Simulation summary

With DFT (r2SCAN), we obtain for NaRuO₃ in R-3c a cell volume per atom of 10.8 A^3/atom.
With DFT (r2SCAN), we obtain for KYO₂ in R-3m a cell volume per atom of 16.0 A^3/atom.